| crystal | symmetry | method | energy of formation [eV per atom] |
|---|---|---|---|
| Sc4Co2Pt | R-3m | r2SCAN | -0.48 |
| triclinic CuSeO4·H2O | P-1 | r2SCAN+U | -0.92 |
| Sc6CuSe2 | P-62m | r2SCAN | -0.80 |
| triclinic C8H10O4 | P-1 | r2SCAN+rVV10 | -0.38 |
| orthorhombic NaGaSiSe4 | Cmcm | r2SCAN+rVV10 | -0.76 |
| cubic MnCuAuZn | F-43m | r2SCAN | -0.17 |
| orthorhombic Cs2LiTiSb2 | Ibam | r2SCAN+rVV10 | -0.69 |
| orthorhombic CaGa4O7 | Pmn2_1 | r2SCAN | -2.20 |